Simulation summary

According to r2SCAN meta-GGA, tetragonal PbY2Th2O6 [I4/mmm, no. 139] has a formation energy of -3.54 eV per atom.
At the optB86b-vdW level, rhombohedral Hf2PI2 [R-3m, no. 166] shows a formation energy of -1.05 eV per atom.
According to r2SCAN+rVV10, tetragonal K2YbH2F2 [I4/mmm, no. 139] has a formation energy of -1.91 eV per atom.
At the GGA-PBEsol level, hexagonal La2Ru2I [P63/mmc, no. 194] shows a formation energy of -0.55 eV per atom.
According to r2SCAN meta-GGA, cubic CoPS (cobalt phosphosulfide) [P213, no. 198] has a formation energy of -0.59 eV per atom.
At the r2SCAN meta-GGA level, monoclinic Lu4Nb2O11 [P2, no. 3] shows a formation energy of -3.45 eV per atom.
At the GGA-PBEsol level, hexagonal ThHg3 [P63/mmc, no. 194] shows a formation energy of -0.35 eV per atom.
According to r2SCAN+D4, monoclinic AsTeCl [P21/c, no. 14] has a formation energy of -0.36 eV per atom.
According to r2SCAN+rVV10, Sn2(BF4)BrF2 [P1] has a formation energy of -2.46 eV per atom.
According to r2SCAN+D4, rhombohedral GaAlTe2 [R3m, no. 160] has a formation energy of -0.44 eV per atom.
According to r2SCAN meta-GGA, tetragonal Cs2CaF4 [I4/mmm, no. 139] has a formation energy of -3.49 eV per atom.
According to r2SCAN meta-GGA, SrC4O4 [C2/c] has a formation energy of -1.24 eV per atom.